Compound; Space group; System; Functional; Remark; Substitution energy [eV]
LaVO4; P2_1/c, No. 14; H at the O position (site 1 of 4), site fraction 1/16; PBEsol; -; 4.6
ferroelectric LiNbO3; R3c, No. 161; In at the Li position, site fraction 1/8; r2SCAN; -; 4.4
ordered In0.625Ga0.375Te0.25Se0.75; P1, No. 1; Cd at the In position (site 1 of 5), site fraction 1/10; HSE06+D3(BJ); doubtful: it includes the strain energy of another functional's geometry; 1.0
HfSeTe; P3m1, No. 156; Br at the Se position (site 1 of 4), site fraction 1/16; rev-vdW-DF2; doubtful: it includes the strain energy of another functional's geometry; 0.0